## PNBrCl (Cm, no. 8), superlattice with 2/2 periodicity
PET-MAD-S 1.6+D3(BJ) (machine-learned potential) results
formation energy per atom: -0.67 eV atom⁻¹

## Zn2YLaAs2O2 (P4mm, no. 99), superlattice with 1/1 periodicity
TASK results
orientationally averaged effective hole mass (harmonic average): 0.395 m_0
median photon energy hν for optical transitions: 5.212 eV

## MoNbAs2 (Pc, no. 7), superlattice with 2/2 periodicity
DFT (PBEsol) results
mean atomic volume: 16.5 A^3/atom

## Al2SeSBrCl (Pm, no. 6), superlattice with 1/1 periodicity
rev-vdW-DF2 results
calculated energy band gap: 2.39 eV

## Mo6MgCd (Pm-3), 1 + 1 superlattice
r²SCAN+D3(BJ)-ATM+SOC results
mean atomic volume: 15.9 A^3/atom

## InCuYTbC (Pmmm, no. 47), superlattice with 3/3 periodicity
SevenNet-0 (machine-learned potential) results
mean atomic volume: 20.4 A^3/atom

## L12 Pt3Ti
r2SCAN meta-GGA results
formation energy per atom: -0.92 eV atom⁻¹

## TaCo2Al (Fm-3m)
r2SCAN meta-GGA results
average DOS within approximately ±0.4 eV of the Fermi level: 0.223 states/eV per atom
spin polarization near the Fermi level: 96.62 %
arithmetic mean of the Voigt and Reuss shear moduli: 121.0 GPa
Hill-averaged Young's modulus: 305.5 GPa
elastic stiffness c11: 334.6 GPa
elastic stiffness c12: 153.8 GPa